Computed values

According to PBE, Ni2GeSi [Pmc21] (+3% uniaxial strain along [001]) has a mean atomic volume of 13 Å3/atom.